Simulation summary

We ran r2SCAN on Ba2 Ru2 Sb4 Zn1 (space group P$\bar{4}$m2) and found that its magnetic moment per atom is 0.00 μ_B/atom.
When Ir1 Os3 U2 (space group P6$_3$/mmc) is calculated with r2SCAN, the K$_0$ is 227 GPa.